{"formula": "B19 TiPt", "sg": "No. 51", "xc": "HSE06", "N(E) within ~0.2 eV of EF [states/eV per atom]": 0.663, "average Fermi velocity [10⁵ m/s]": 4.411}